Calculated properties

Formula; System; Theory; Remark; d_min(Cl_ads-W_surf) [Å]; Cl-H(ads)···O hydrogen bond length (shortest, H···O) [Å]; Largest change in Cl-H bond length on adsorption [Å]
HCl adsorbed on W(110)-(2×1)-O with 0.5 ML O in threefold hollows; intact molecule, surface coverage 0.88 nm^-2; r2SCAN+rVV10; at best metastable, as a reacted form is lower in r2SCAN+rVV10; 3.22; 1.92; 0.022